First-principles data

[r2SCAN+rVV10] P63/mmc V2AlC(0001) on Fm-3m SrO(100) (remark: this method failed a lab check: work of separation): W_sep = 0.844 J/m2
[r2SCAN+rVV10] P-3m1 MgBr2(0001) on P-4m2 HgCdTe2(112) [zincblende (110)], fit 3: W_sep = 0.147 J/m2, smallest cross-interface atomic separation = 3.80 Å, potential step due to the interface dipole = -0.0888 eV
[r2SCAN+rVV10] CuGaSe2(110) deposited on SiGe(110): W_sep = 1.83 J/m2, smallest cross-interface atomic separation = 2.31 Å, potential step due to the interface dipole = -0.316 eV
[r2SCAN+rVV10] LiBr(100) deposited on CuGaS2(110), coincidence cell 3: W_sep = 0.348 J/m2, smallest cross-interface atomic separation = 2.42 Å, potential step due to the interface dipole = -0.817 eV
[r2SCAN+rVV10] tetragonal GeO2(100) deposited on CuPN2(101): W_sep = 1.20 J/m2, smallest cross-interface atomic separation = 1.86 Å, potential step due to the interface dipole = 1.40 eV
[r2SCAN+rVV10] I4/mmm CaO2(001) on Pnma Cd2GeAs4(001): W_sep = 0.820 J/m2, smallest cross-interface atomic separation = 1.70 Å, potential step due to the interface dipole = -0.180 eV
[r2SCAN+rVV10] PbClF(001) deposited on KErS2(0001): W_sep = 0.209 J/m2, smallest cross-interface atomic separation = 3.30 Å, potential step due to the interface dipole = 1.67 eV
[r2SCAN+rVV10] Pm(0001) deposited on BeO(11-20) (remark: this method failed a lab check: work of separation): W_sep = 1.13 J/m2